Simulation summary

AuIn (P6<sub>3</sub>/mmc), (10-10) slab, thickness t = 3.7 Å / HSE06 hybrid DFT (remark: doubtful) / density of states within about 0.2 eV of the Fermi energy: 0.406 states/eV per atom